Computed values

[transition-state theory on r²SCAN+rVV10] clean Ru(0001) surface, reaction [I]* + Ru(EtCp)2 → EtCp* + [I]Ru(EtCp) (Ru(EtCp)2 = bis(ethylcyclopentadienyl)ruthenium) at a full inhibitor layer of iodoethane (bound by EtI → C2H4* + I* + ½ H2; 2.5 per nm²), supercell area 1.57 nm², p_gas = 10 Pa (remark: not checked against measurements; from a constrained structure, not a true saddle; with estimated vibrations): log10 of the prefactor of the reaction from the adsorbed state in s⁻¹ (250 °C) = 12.8, log10 of the rate constant of the reaction from the adsorbed state in s⁻¹ (250 °C) = -15.1